## amorphous indium gallium oxide with an atomic In:Ga ratio of 2:1, O atom (bonded to 2 In and 1 Ga; 2.84 Å from the defect) at interstitial H (charge -1; as a hydroxyl; nearest metals Ga at 2.5 Å, In at 2.6 Å, In at 2.7 Å, Ga at 2.8 Å and In at 3.5 Å)
r2SCAN meta-GGA results
remark: such values missed their lab check; a learned potential made the glass; it may ionize in a larger cell; metals trap two of the electrons, and in HSE06 such forms are almost never as stable as charge +1
¹⁷O QCC (C_Q): 5.00 MHz
electric-field-gradient (EFG) asymmetry η: 0.75

## amorphous indium gallium oxide with an atomic In:Ga ratio of 1:5, O atom (bonded to 1 In and 3 Ga; to 1 In and 2 Ga without the defect; 3.19 Å from the defect) at interstitial H (charge -1; as a hydroxyl; nearest metals Ga at 2.4 Å, Ga at 2.7 Å, In at 2.7 Å, Ga at 2.8 Å and In at 3.2 Å)
LAK on r2SCAN geometries results
remark: such values missed their lab check; a learned potential made the glass; it may ionize in a larger cell; metals trap two of the electrons, and in HSE06 such forms are almost never as stable as charge +1
¹⁷O QCC (C_Q): 4.61 MHz